Computed values

formula & symmetry & system & functional & remark & calculated band gap [eV] & lab value \\
\hline
rhombohedral In$_{3}$GaAlSb$_{5}$ & R3m, no. 160 & - & HSE & - & 0.34 & - \\
monoclinic InScGe$_{2}$O$_{7}$ & C2, no. 5 & - & r²SCAN0 & - & 5.90 & - \\
monoclinic In$_{3}$Ga$_{3}$Sb$_{2}$P$_{4}$ & Cm, no. 8 & +0.8% biaxial strain in the (001) plane & HSE & - & 0.72 & - \\
cubic Li$_{3}$Tl & Fm-3m, no. 225 & at 4.5 GPa & HSE & - & 0.00 & - \\
rhombohedral Hf$_{3}$Co$_{4}$Zn & R-3m, no. 166 & - & HSE & - & 0.00 & - \\
TiPd2In & P4/mmm & - & vdW-DF-cx & - & 0.00 & - \\
hexagonal InFeO$_{3}$ & - & - & HSE12s & not the ground state & 2.87 & - \\
tetragonal BaCo$_{2}$Si$_{2}$ & I4/mmm, no. 139 & - & HSE & - & 0.00 & - \\
trigonal Rh$_{3}$P$_{3}$I$_{5}$Cl & P31m, no. 157 & - & r²SCAN+rVV10 & doubtful: the gap is so narrow that the bands may be crossed or inverted & 0.04 & - \\
monoclinic KLa$_{2}$NbO$_{6}$ & C2/m, no. 12 & -1.5% biaxial strain in the (010) plane & evGW0@r²SCAN & - & 5.85 & - \\
trigonal YPO$_{2}$S & P3m1, no. 156 & - & RS-DDH & - & 3.22 & - \\
rhombohedral yttrium monocarbide (YC) & R-3m, no. 166 & on the lattice of YB & r²SCAN & - & 0.00 & - \\
tetragonal indium antimonide (InSb) & I4/m, no. 87 & - & HISS & - & 0.00 & InSb (ZnS type, F-43m): band gap = 0.17 eV (298 K) \\
Ti3Au & I4/mmm & on the lattice of Ti3Cu & optB88-vdW & - & 0.00 & unstrained Ti3Au (A15, Pm-3n): band gap = 0 eV (a metal, no gap) \\
rhombohedral MgTiN$_{2}$ & R-3m, no. 166 & +3% biaxial strain in the (0001) plane, other dimensions held & revM06 & - & 3.20 & - \\
InGaAl4N3P3 & Cm & +3% uniaxial strain along [100], other dimensions held & r²SCAN0+SOC & - & 1.72 & - \\